Simulation summary

Calculations on a neutral N vacancy defect (Vac_N) (site 2 of 5) in Ga2B3N5 in Cm, monoclinic (30-atom simulation cell) with optB86b-vdW yield a total magnetization of the cell of 0.999 Bohr magnetons and a largest atomic spin magnetic moment of 0.150 Bohr magnetons.
Calculations on Fe substituting for Cu (Fe_Cu) (site 1 of 2) in luzonite Cu3AsS4 (1-in-12 replacement) with HSE12 yield a total magnetization of the cell of 3.235 Bohr magnetons and a largest atomic spin magnetic moment of 3.489 Bohr magnetons.
With MS2, we obtain for Sn substituting for Al (Sn_Al) in zincblende aluminium arsenide (with 25% tin) (remark: doubtful) a total magnetization of the cell of 0.000 Bohr magnetons and a largest atomic spin magnetic moment of 0.000 Bohr magnetons.
Calculations on F substituting for O (F_O) (site 1 of 3) in Sr2GeO4 (strontium orthogermanate) in Ama2, orthorhombic (1-in-24 replacement) with r2SCAN yield a total magnetization of the cell of 1 Bohr magnetons and a largest atomic spin magnetic moment of 0.228 Bohr magnetons.
With HSE06, we obtain for N substituting for H (N_H) in LiNiH3 in Pm-3m, cubic (1-in-24 replacement) (remark: doubtful: the k-mesh, or the interpolation on it, may be too coarse) a total magnetization of the cell of 2.005 Bohr magnetons and a largest atomic spin magnetic moment of 0.765 Bohr magnetons.
With PBEsol, we obtain for Ti substituting for Ga (Ti_Ga) in GaS (gallium monosulfide) in R-3m, rhombohedral (1-in-14 replacement) a total magnetization of the cell of 1 Bohr magnetons and a largest atomic spin magnetic moment of 1.026 Bohr magnetons.
With SCAN+rVV10, we obtain for Pb substituting for Ga (Pb_Ga) in Ga2Te5 (digallium pentatelluride) in I4/m, tetragonal (1-in-16 replacement) a total magnetization of the cell of 1 Bohr magnetons and a largest atomic spin magnetic moment of 0.120 Bohr magnetons.
With r2SCAN, we obtain for a neutral Al vacancy defect (Vac_Al) in Ti2AgAl3 in R-3m, rhombohedral (24-atom simulation cell) (remark: doubtful) a total magnetization of the cell of 9.307 Bohr magnetons and a largest atomic spin magnetic moment of 1.028 Bohr magnetons.
Calculations on neutral interstitial H (H_i) in antarcticite (CaH12O6Cl2) (42-atom simulation cell) with optB86b-vdW (remark: doubtful: the cell's symmetry or starting geometry may have kept it from a lower structure) yield a total magnetization of the cell of 0.324 Bohr magnetons and a largest atomic spin magnetic moment of 0.007 Bohr magnetons.
Calculations on a neutral O vacancy (next to 1 Cr, 4 Mg and 1 Ni) in Mg6CrNiO8 in P4/mmm (32-atom cell) with HSE12 yield a total magnetization of the cell of 10 Bohr magnetons and a largest atomic spin magnetic moment of 3.231 Bohr magnetons.
Calculations on In substituting for Mo in wolframite-type MgMoO4 in P2/c (1 in 4) with LDA yield a total magnetization of the cell of 3 Bohr magnetons and a largest atomic spin magnetic moment of 0.583 Bohr magnetons.
With HISS, we obtain for neutral interstitial O (O_i) in MnSnSb2O8 in Cmmm, orthorhombic (24-atom simulation cell) (remark: not the ground state) a total magnetization of the cell of 10 Bohr magnetons and a largest atomic spin magnetic moment of 4.357 Bohr magnetons.
Calculations on Cu substituting for Zn (Cu_Zn) in ZnBr2 (zinc(II) bromide) in P42/nmc, tetragonal (1-in-8 replacement) with LDA (remark: doubtful) yield a total magnetization of the cell of 0.316 Bohr magnetons and a largest atomic spin magnetic moment of 0.134 Bohr magnetons.
Calculations on Sn substituting for vanadium (Sn_V) in BaMgAg2V2O8 in P-3, trigonal (1-in-6 replacement) with r²SCAN+rVV10 yield a total magnetization of the cell of 1 Bohr magnetons and a largest atomic spin magnetic moment of 0.272 Bohr magnetons.
With vdW-DF-C09, we obtain for a neutral Ag vacancy defect (Vac_Ag) (3-fold site) in Ag3PtF7 in Cm, monoclinic (33-atom simulation cell) a total magnetization of the cell of 0.915 Bohr magnetons and a largest atomic spin magnetic moment of 0.211 Bohr magnetons.
Calculations on As substituting for P (next to 6 Cr and 3 Nb) in NbCrP in P31m (1 in 9) with HSE06 (remark: doubtful: a missing or small moment may come from starting with too little spin, or none) yield a total magnetization of the cell of 0.000 Bohr magnetons and a largest atomic spin magnetic moment of 0.002 Bohr magnetons.
Calculations on Fe substituting for Mn (Fe_Mn) in In2MnZnF6 in Fm-3m, cubic (1-in-4 replacement) with r²SCAN+rVV10 yield a total magnetization of the cell of 19 Bohr magnetons and a largest atomic spin magnetic moment of 4.410 Bohr magnetons.
Calculations on I substituting for Se (I_Se) in a sheet of VSe2 (vanadium(IV) selenide) (with 12.5% iodine) with optB86b-vdW+U yield a total magnetization of the cell of 5 Bohr magnetons and a largest atomic spin magnetic moment of 1.593 Bohr magnetons.
Calculations on a neutral H interstitial in RbNaPtF6 in P312 (27-atom cell) with rev-vdW-DF2 yield a total magnetization of the cell of 1 Bohr magnetons and a largest atomic spin magnetic moment of 0.607 Bohr magnetons.
With r²SCAN+rVV10, we obtain for Hg substituting for Ag in AgVF6 in R-3 (1 in 4) a total magnetization of the cell of 1 Bohr magnetons and a largest atomic spin magnetic moment of 0.331 Bohr magnetons.
Calculations on Cl substituting for O (Cl_O) (site 3 of 4) in Ba2VO4 in P21/c, monoclinic (1-in-16 replacement) with r²SCAN+rVV10 yield a total magnetization of the cell of 5 Bohr magnetons and a largest atomic spin magnetic moment of 1.320 Bohr magnetons.
With PBEsol, we obtain for Se substituting for Nb (Se_Nb) in m-lanthanum orthoniobate (1-in-4 replacement) a total magnetization of the cell of 1 Bohr magnetons and a largest atomic spin magnetic moment of 0.251 Bohr magnetons.
Calculations on Co substituting for Si (Co_Si) in Mg2SiO4 (dimagnesium silicate) in P-3m1, trigonal (1-in-6 replacement) with r2SCAN yield a total magnetization of the cell of 5 Bohr magnetons and a largest atomic spin magnetic moment of 3.048 Bohr magnetons.
With r2SCAN, we obtain for a neutral In vacancy defect (Vac_In) (5-fold site) in Cd2In2O5 in R3m, rhombohedral (36-atom simulation cell) a total magnetization of the cell of 3 Bohr magnetons and a largest atomic spin magnetic moment of 0.461 Bohr magnetons.
Calculations on Mn substituting for Zn (Mn_Zn) (site 3 of 4) in Cd3Zn4O7 in Cm, monoclinic (1-in-12 replacement) with r2SCAN yield a total magnetization of the cell of 4.92 Bohr magnetons and a largest atomic spin magnetic moment of 4.083 Bohr magnetons.
With r2SCAN, we obtain for Mn substituting for Si (Mn_Si) (site 2 of 4) in 8H-carborundum in P63mc, hexagonal (with 12.5% manganese) a total magnetization of the cell of 2.951 Bohr magnetons and a largest atomic spin magnetic moment of 2.751 Bohr magnetons.
Calculations on Mg substituting for Cu (Mg_Cu) (site 2 of 3) in Co2NiCu3Al6 in P1, triclinic (1-in-9 replacement) with HSE12 (remark: doubtful) yield a total magnetization of the cell of 7.591 Bohr magnetons.
With LDA, we obtain for P substituting for S (P_S) in Cu2B2SSe3 in C2, monoclinic (1-in-4 replacement) (remark: doubtful) a total magnetization of the cell of 0.073 Bohr magnetons and a largest atomic spin magnetic moment of 0.019 Bohr magnetons.
With r²SCAN+rVV10, we obtain for Cl substituting for Se (Cl_Se) (site 2 of 3) in InGa3TeSe3 in P3m1, trigonal (1-in-12 replacement) (remark: doubtful: the moment doesn't fit the electron count, so bands are partly filled on this k-mesh) a total magnetization of the cell of 0.556 Bohr magnetons and a largest atomic spin magnetic moment of 0.056 Bohr magnetons.
Calculations on a neutral K vacancy defect (Vac_K) in KH4MnO2Cl3 in P-1, triclinic (44-atom simulation cell) with r2SCAN yield a total magnetization of the cell of 19 Bohr magnetons and a largest atomic spin magnetic moment of 4.287 Bohr magnetons.
Calculations on Al substituting for vanadium (Al_V) in HfVO4 in C2/m, monoclinic (1-in-6 replacement) with r2SCAN yield a total magnetization of the cell of 4 Bohr magnetons and a largest atomic spin magnetic moment of 0.795 Bohr magnetons.
With PBEsol, we obtain for Ir substituting for Zn (Ir_Zn) in ilmenite-type zinc metatitanate (1-in-14 replacement) a total magnetization of the cell of 1 Bohr magnetons and a largest atomic spin magnetic moment of 0.094 Bohr magnetons.